{"formula": "GaF3", "sg": "Pm-3m", "xc": "r2SCAN meta-GGA", "total magnetic moment per atom [Bohr magnetons per atom]": 0.00}
{"formula": "orthorhombic Be2TeSe", "sg": "Pna21", "case": "(100) face", "xc": "r²SCAN+rVV10", "surface energy σ [J/m2]": 0.57}
{"formula": "monoclinic Sr3GeI2", "sg": "C2/m", "xc": "HSE06 hybrid DFT", "calculated smallest direct band-gap energy E_g,dir [eV]": 1.19, "calculated band-gap energy (incl. SOC) [eV]": 1.03}
{"formula": "hexagonal Sc2TaC2Br", "sg": "P-6m2", "xc": "r2SCAN meta-GGA", "formation energy [eV per atom]": -1.06}
{"formula": "monoclinic MoFe7As16", "sg": "P2/m", "xc": "r2SCAN meta-GGA", "remark": "the magnetic order is undecided", "total magnetic moment per atom [Bohr magnetons per atom]": 0.00}
{"formula": "triclinic BAs3O6", "sg": "P-1", "xc": "HSE06 hybrid DFT", "calculated band gap E_g [eV]": 5.34}
{"formula": "TaCo", "sg": "R-3m", "xc": "r2SCAN meta-GGA", "D_calc [g/cm³]": 14.25, "ΔE vs. competing phases [meV/atom]": 67, "cohesive energy of the solid [eV per atom]": 6.48, "DOS at E_F [per eV per atom]": 0.81}
{"formula": "orthorhombic MgGa2SiP4", "sg": "Pmn21", "xc": "r2SCAN meta-GGA", "D_calc [g/cm³]": 3.18, "ΔE vs. competing phases [meV/atom]": 17, "cohesive energy of the solid [eV per atom]": 3.71}
{"formula": "monoclinic CuAlTeS", "sg": "Cc", "xc": "B3LYP", "calculated band gap E_g [eV]": 2.66}
{"formula": "ErOF", "sg": "Pnma", "case": "F vacancy", "xc": "r²SCAN, against HSE06's band edges", "remark": "4f levels left out", "E_C − E_D [eV]": 2.42, "E_A − E_V [eV]": 5.44, "depth ΔE of the deepest defect level from the closer of E_c and E_v [eV]": 2.42}
{"formula": "monoclinic SrCaBiTaO6", "sg": "P21", "case": "(101) face", "xc": "r2SCAN meta-GGA", "surface energy σ [J/m2]": 0.70}
{"formula": "tetragonal Ti2CuAu", "sg": "P4/nmm", "xc": "r2SCAN meta-GGA", "formation energy [eV per atom]": -0.29}